Simulation summary

GdNiB5O10 [No. 14] was studied in r²SCAN+U, where its mean Bader basin volume (Gd) equals 13.8 Å³, its mean Bader basin volume (Ni) equals 9.6 Å³, its mean Bader basin volume (B) equals 1.3 Å³ and its mean Bader basin volume (O) equals 12.2 Å³. ordered CdSe0.2S0.8 [No. 160] was studied in r²SCAN+rVV10, where its mean Bader basin volume (Cd) equals 20.9 Å³, its mean Bader basin volume (Se) equals 33.2 Å³ and its mean Bader basin volume (S) equals 29.8 Å³. Ti5MnFe6 [Immm] was studied in r2SCAN meta-GGA, where its mean Bader basin volume (Ti) equals 10.2 Å³, its mean Bader basin volume (Mn) equals 13.1 Å³ and its mean Bader basin volume (Fe) equals 16.2 Å³. YIr2Si2 [I4/mmm] was studied in r2SCAN meta-GGA, where its mean Bader basin volume (Y) equals 14.3 Å³, its mean Bader basin volume (Ir) equals 21.7 Å³ and its mean Bader basin volume (Si) equals 12.1 Å³. Within r2SCAN meta-GGA, MgIrPdZn [No. 216] is found to have a mean Bader basin volume (Mg) of 4.9 Å³, a mean Bader basin volume (Ir) of 22.6 Å³, a mean Bader basin volume (Pd) of 18.4 Å³ and a mean Bader basin volume (Zn) of 11.1 Å³. Y2HfAu6 [No. 12] was studied in r2SCAN meta-GGA, where its mean Bader basin volume (Y) equals 14.1 Å³, its mean Bader basin volume (Hf) equals 13.8 Å³ and its mean Bader basin volume (Au) equals 23.5 Å³. Within r²SCAN+rVV10, C13H19NO2 [No. 9] is found to have a mean Bader basin volume (C) of 8.8 Å³, a mean Bader basin volume (H) of 6.0 Å³, a mean Bader basin volume (O) of 16.9 Å³ and a mean Bader basin volume (N) of 9.8 Å³. Nb3MoS6 [P6322] was studied in r2SCAN meta-GGA, where its mean Bader basin volume (Nb) equals 13.2 Å³, its mean Bader basin volume (Mo) equals 13.9 Å³ and its mean Bader basin volume (S) equals 20.9 Å³. B2 EuS was studied in r2SCAN meta-GGA, where its mean Bader basin volume (Eu) equals 19.4 Å³ and its mean Bader basin volume (S) equals 26.6 Å³. Within r2SCAN meta-GGA, Ag3RuO4 [No. 91] is found to have a mean Bader basin volume (Ag) of 17.7 Å³, a mean Bader basin volume (Ru) of 9.9 Å³ and a mean Bader basin volume (O) of 11.0 Å³. Within r2SCAN meta-GGA, Y12MgCu6 [No. 204] is found to have a mean Bader basin volume (Y) of 22.0 Å³, a mean Bader basin volume (Mg) of 42.2 Å³ and a mean Bader basin volume (Cu) of 28.3 Å³. VCu3Au4 [No. 51] was studied in r2SCAN meta-GGA, where its mean Bader basin volume (V) equals 10.3 Å³, its mean Bader basin volume (Cu) equals 11.4 Å³ and its mean Bader basin volume (Au) equals 18.9 Å³. Within r²SCAN+U, Fe2GeO4 [No. 88] is found to have a mean Bader basin volume (Fe) of 9.0 Å³, a mean Bader basin volume (Ge) of 7.9 Å³ and a mean Bader basin volume (O) of 12.3 Å³. Within r2SCAN meta-GGA, B1 ScAs is found to have a mean Bader basin volume (Sc) of 11.1 Å³ and a mean Bader basin volume (As) of 30.0 Å³. Within r²SCAN+rVV10, La6SbP2S3 [No. 12] is found to have a mean Bader basin volume (La) of 22.9 Å³, a mean Bader basin volume (Sb) of 39.5 Å³, a mean Bader basin volume (P) of 32.5 Å³ and a mean Bader basin volume (S) of 29.8 Å³. Within r2SCAN meta-GGA, Sc12MgNi6 [No. 204] is found to have a mean Bader basin volume (Sc) of 15.2 Å³, a mean Bader basin volume (Mg) of 34.7 Å³ and a mean Bader basin volume (Ni) of 24.9 Å³.